Computed values

According to HSE06 + a hydrogenic model with r2SCAN's band mass, the point defect Cu_i in tungstenite (WS2) (P63/mmc, No. 194) (remark: a lower state may be missing; less sure for a partly filled d or f shell; this method missed its lab check) has a donor level (0/+1) above E_v of 1.51 eV and a donor level (0/+1) below E_c of 0.08 eV.
According to rev-vdW-DF2, the reaction CH3C* → CH2C* + H* on Mo(111) (remark: this method missed its lab check) has a barrier height from the adsorbed reactant to the transition state of 0.33 eV.
At the HSE06 on r2SCAN geometries level, a Ga atom (neighbours O at 1.81, 1.82 and 1.84 Å; nearest metal Ga at 2.74 Å; 2.36 Å from the defect) with the most spin in its sphere at an O vacancy (charge +1; the missing O was bonded to 3 Ga; nearest metals Ga at 1.8 Å, Ga at 2.2 Å, Ga at 2.4 Å, Ga at 3.4 Å and Ga at 3.5 Å) in amorphous In-Ga mixed oxide with a molar In-to-Ga ratio of 1:5 (remark: a learned potential made the glass; this form is never the stable one in HSE06) shows a s-projected atomic spin population (PAW sphere) of 0.063 electrons, a l = 1 projected spin population in the atom's PAW augmentation sphere of 0.108 electrons and an atomic d spin population ρ_d within the PAW radius of 0.014 electrons.
According to LAK on r2SCAN geometries, an In atom (with a share of the trapped electrons; neighbours O at 2.07, 2.15, 2.25 and 2.35 Å; nearest metal In at 2.80 Å; 2.66 Å from the defect) at interstitial H (charge -1; as a hydroxyl; nearest metals Ga at 2.4 Å, Ga at 2.5 Å, Zn at 2.5 Å, Ga at 2.6 Å and In at 2.7 Å) in InGaZnO4 quenched into the amorphous state at 3 K ps⁻¹ (remark: such values missed their lab check, which had only other elements; a learned potential made the glass; metals trap two of the electrons, and in HSE06 such forms are almost never as stable as charge +1; includes a lasting rearrangement of the glass; the sign means little, as η is near 1) has a ¹¹⁵In quadrupole coupling C_Q (eQV_zz/h) of -263 MHz and an asymmetry η_Q of the quadrupole coupling tensor of 0.83.
At the r2SCAN+rVV10 on rescaled rev-vdW-DF2 geometries level, the Mg_Ti defect 1.8 Å beneath the Si-terminated (111) surface of C54-TiSi2 (unit cell with a < b < c) (remark: the same calculation in rev-vdW-DF2 missed its lab check on pure metals; the clean surface is partly reconstructed) shows a formation energy of substitutional Mg on the Ti site (referenced to the elemental solids) of 2.03 eV and a ΔE_seg (this site minus the equivalent site at 4.7 Å depth) of -0.93 eV.
According to PBE0-D3(BJ)//ωB97X-D3(BJ), the reaction Mo(CO)4(PH3)(g) → Mo(CO)3(PH3)(g) + CO(g) (remark: not checked against measurements) has a bond dissociation energy at 0 K of 1.74 eV.
At the HSE06 on r2SCAN geometries level, an O atom (bonded to 1 In, 2 Ga and 1 Zn at 1.87 to 2.46 Å) in amorphous 1:3:2 indium-gallium-zinc oxide (non-defective cell, melt-quench realization 7) (remark: such values missed their lab check; a learned potential made the glass) shows a ¹⁷O quadrupole coupling constant (C_Q) of -2.37 MHz.
At the GGA-PBEsol level, rs-AlN with 8.33 cation% B and 8.33 cation% Lu (zero stress, one Al40B4Lu4N48 special quasirandom structure (SQS)) (remark: the same calculation in r2SCAN+rVV10 missed its lab check) shows a ΔE relative to wurtzite of 246.4 meV per formula unit.
At the HSE06 on r2SCAN geometries level, an In atom (bonded to 5 O; 3.68 Å from the defect) at an O vacancy holding one H (charge -1; as H on metal; the missing O was bonded to 3 In and 1 Ga; nearest metals In at 2.2 Å, In at 2.2 Å, Ga at 2.6 Å, In at 2.9 Å and In at 3.0 Å) in amorphous 4:1:1 indium-gallium-zinc oxide (remark: such values missed their lab check, which had only other elements; a learned potential made the glass; metals trap two of the electrons, and in HSE06 such forms are almost never as stable as charge +1; includes a lasting rearrangement of the glass) shows a ¹¹⁵In quadrupole coupling C_Q (eQV_zz/h) of 302 MHz.
At the r2SCAN on HSE06 geometries level, Ta on Hf's site in monoclinic HfO2 (P21/c) (charge -1, spin 1, about C1 symmetry, nucleus: O with 3 Hf at 2.12 to 2.21 Å and 1 Ta at 2.24 Å, 2.24 Å from the atom with the most spin) shows a nuclear quadrupole coupling constant of ¹⁷O of -1.21 MHz and an atomic spin population (Voronoi partitioning) of 0.052 electrons.
According to ωB97M-V without VV10//ωB97X-D3(BJ), gaseous Hf(OEt)2 (name: diethoxohafnium) has a permanent dipole moment (PDM) of 2.21 D.
At the r2SCAN-D4//ωB97X-D3(BJ) level, the gas-phase dissociative electron attachment e⁻ + ReO3Me → ReO3 + CH3⁻ (remark: not checked against measurements) shows a thermodynamic threshold (T = 0 K) of 3.53 eV.
At the PBE0-D3(BJ)//ωB97X-D3(BJ) level, the gas-phase dissociative electron attachment e⁻ + In(SiMe3)Cl2 → InCl2 + SiMe3⁻ (remark: not checked against measurements) shows a thermodynamic threshold (T = 0 K) of 2.04 eV.
At the rev-vdW-DF2 level, the BH2N(C(CH3)(NCH3))(CH3) adsorbate on the Ru(0001) slab shows a longest N-C bond length in the adsorbate of 1.48 Å and a r(C–C) within the adsorbate of 1.51 Å.
According to RPBE ΔSCF on r2SCAN+rVV10 geometries, a Si atom (bonded to 3 H, and to 2 Ni of the surface) of intact adsorbed SiH3 on clean NiAl(110) surface (at a coverage of 1.08/nm²) (remark: not checked against measurements) has a shift in Si 2p3/2 core ionisation energy (binding energy plus adsorbate-free surface work function) relative to silicon attached to 4 H in SiH4 gas of -2.77 eV.
At the r2SCAN + T-matrix and Boltzmann transport level, the point defect O_N in wurtzite AlN (P63mc, No. 186) (orientational average, O in an off-center position, net defect charge -1, free-carrier scattering omitted) (remark: this method missed its lab check on dopants that give free carriers; the defect's scattering is probably a little low) shows a lattice thermal conductivity κ_L (300 K, 1e17 defects/cm³) of 342 W/mK, a lattice thermal conductivity at 300 K for a defect concentration of 1 × 10¹⁸ cm⁻³ of 329 W/mK, a lattice heat conductivity for 1 × 10¹⁹ defects per cubic centimeter at 300 K of 266 W/mK, a lattice thermal conductivity κ_L (300 K, 1e20 defects/cm³) of 119 W/mK and a phonon heat conductivity for 1 × 10²¹ defects per cubic centimeter at 300 K of 30.3 W/mK.
At the RPBE//r2SCAN+rVV10 level, the reaction O-Ru(C5H5)* + H2O + H2O → O-Ru(OH)* + CpH + H2O (co-reactant's ligand exchange; following O-H* + RuCp2 → O-Ru(C5H5)* + CpH; the grafted Ru is bonded to one O and one OH of the surface) on SiO2(101) surface (α-cristobalite) bearing 4.9 OH/nm² as single silanols (cell cross-section 1.63 nm² parallel to the surface) (remark: not checked against measurements) shows an E_ads of both co-adsorbed molecules before reaction (negative if bound) of -0.67 eV, a ΔE_rxn from the separated reactants to the separated products of 2.56 eV and an energy of reaction from isolated reactants to isolated products, at the best site identified of 2.13 eV.
According to r2SCAN (VASP), copper interstitial at an intrinsic-type stacking fault with (111) fault plane in AlP (F-43m, No. 216) (charge q = +1, vs. its ground-state bulk site on the polar fault's lower-energy side) (remark: not checked against measurements; uncertain by about 0.005 eV from the potential step across the fault) has a relative energy of the site coordinated by 4 P, 5.2 Å from the fault centre towards the cation-terminated face of -0.002 eV, a site energy at 10.7 Å from the fault center toward the anion face, next to 4 P of 0.070 eV and a site energy at 11.4 Å from the fault center toward the anion face, next to 4 Al and 3 P of 0.714 eV.
At the HSE06//r2SCAN+rVV10 level, the reaction O(surface) + F2(g) → 2 F(surface) + 1/2 O2(g) on rearranged, fluorinated (-111) surface of monoclinic ZrO2 with fluorine on it, after exchange of 3.0 oxygen atoms per square nanometer for 2 F each (simulation cell with a 1.33 nm² cross-section parallel to the surface) (remark: not checked against measurements; a rebuilt layer, which a real surface needn't reach) shows an integral reaction energy at this coverage, averaged from zero coverage of -4.33 eV.
At the ωB97M-V//ωB97X-D3(BJ) level, the gas-phase reaction Ru(chd)(CO)2 + Si(OH)(OSiH3)3 → RuH(OSi(OSiH3)3)(chd)(CO)2 (second reactant: a molecular model of a lone silanol; surface modeled: silica; chd: 1,3-cyclohexadiene) (remark: not checked against measurements; the path may end in a higher isomer of the product) shows a 298 K reaction enthalpy of -49.6 kJ mol⁻¹, a reaction free energy ΔG at 100 °C and 1 bar of 34.9 kJ mol⁻¹, a reaction free energy ΔG at 200 °C and 1 bar of 58.1 kJ mol⁻¹, a reaction free energy ΔG at 300 °C and 1 bar of 81.3 kJ mol⁻¹ and a reaction free energy ΔG at 400 °C and 1 bar of 104.3 kJ mol⁻¹.
At the ωB97M-V without VV10//ωB97X-D3(BJ) level, gaseous PbCl3 (name: lead trichloride) (remark: not checked against measurements) shows a mean electronic polarisability at zero frequency of 14.3 Å³.
According to rev-vdW-DF2//r2SCAN+rVV10, the reaction Ru(tmm)(CO)3 → Ru(tmm)(CO)2* + CO (Ru(tmm)(CO)3 = tricarbonyl(trimethylenemethane)ruthenium) at a full inhibitor layer of acetylacetone (enol) (bound by Hacac + OH* → C5H7O2* + H2O; 2.8 per nm²), less one molecule per cell, on wurtzite CoO(0001) with 5.7 bridging OH per nm² (a model of cobalt's native oxide) (1.40 nm² cell) (remark: not checked against measurements; from a constrained structure, not a true saddle; this method nearly closes the oxide's gap) has an E_TS relative to the separated reactants of 1.24 eV, an activation barrier from the adsorbed state of 1.72 eV and an E_TS(inhibited) − E_TS(uninhibited), each at its best site of 0.33 eV.
At the ωB97M-V/C-PCM//B3LYP-D4 level, the aqueous cleavage of the Ge-H bond of GeH(GeH3)F-H (a cluster model of germanium) by F⁻ (3 further explicit waters, etchant at 1 mol/L, associative path) (remark: this method missed its lab check; no saddle was found, so a constrained structure stands in for it; in ωB97M-V/SMD it lies below a neighboring minimum, so is no barrier from that side) shows a ΔG‡(TS1) vs. separated reactants (Ge–F formation, 25 °C) of 42.0 kJ mol⁻¹.
At the HSE06 on r2SCAN+rVV10 geometries level, a substitutional Sn atom occupying the Nb site at the (11-20) wall between 180° domains in R3c LiNbO3 (Y-type wall, q = -1, defect at (0, 0, 0) in the rhombohedral cell of the paraelectric parent, 82 Å² of wall per defect) (remark: not checked against measurements; uncorrected for its images' field, which can attract the wall) shows a binding energy between defect and domain wall, E_b > 0 for attraction of 0.144 eV and an absolute difference in defect energy between the two domains of 0.001 eV.